Q: What does r2SCAN give for an O atom (neighbours Ga at 1.88 Å (which has 4 O), In at 2.04 Å (4 O), In at 2.19 Å (4 O); 3.09 Å from the defect) at an O vacancy (charge +2; the missing O was bonded to 1 In, 1 Ga and 1 Zn; nearest metals In at 2.4 Å, Zn at 2.5 Å, Ga at 3.0 Å, Ga at 3.4 Å and Zn at 3.8 Å) in InGaZnO$_{4}$ in a low-density amorphous state at 4.75 g/cm³ (remark: not checked against measurements; a learned potential made the glass; includes a lasting rearrangement of the glass; without the cell's charged background, about 0.2 eV higher per unit of positive charge; with the core hole its sign may differ)?
A: The initial-state chemical shift of the O 1s binding energy from its mean in the defect-free film is 0.64 eV and the O 1s binding energy shift in the initial-state approximation, relative to the same atom without the defect is 0.55 eV.